PBEsol predicts that a neutral Co-on-Pt antisite defect (CoPt) (next to 4 Fe, 4 Ni and 4 Pt) in Fe4Co2Pt5Ni5 [Amm2, No. 38] (supercell size: 32 atoms) has a DOS near E_F (about ±0.4 eV) of 0.855 states/eV per atom, a spin polarization P close to the Fermi level of -49.14 %, a total magnetization of the cell of 41.53 μ_B and a highest spin moment of any atom of 2.962 μ_B. r2SCAN+rVV10 gives a Na3CrO4(100) slab [I-42m, No. 121] (7.5 Å thick film) (remark: doubtful: it includes the strain energy of another functional's geometry) a γ_surf of 0.79 J m⁻². r2SCAN+SOC predicts that a CaLaS2(110) slab [P4/mmm, No. 123] (17.2 Å thick film) has a γ_surf of 0.59 J m⁻². HSE06 gives In2Ga2P3As [Amm2, No. 38] a calculated maximum bandgap in the neighbourhood of the Fermi energy of 1.399 eV and a calculated E_LUMO − E_HOMO of 1.399 eV.